Calculated properties

## AlSc₂YN₄ [Pmmm], O replacing N (ON) (next to 2 Al and 4 Sc), 1 out of 16
DFT (LDA) results
substitutional energy: -3.4 eV

## PtHfSi [Pnma], (010) facet, slab thickness = 3.9 Å
rev-vdW-DF2 results
remark: doubtful: it includes the strain energy of another functional's geometry
surface energy per unit area: 2.3 J m⁻²